Computed values

Crystal; Symmetry; Theory; Remark; Result
Pb3STe2; P3m1; DFT-PBEsol; -; CBM effective mass 0.33 m_e
MoCl4; C2/m; MS-B86bl; doubtful: the cells may be in different spin or electronic states, so their differences needn't come from the stated change; theoretical lowest direct bandgap 0.242 eV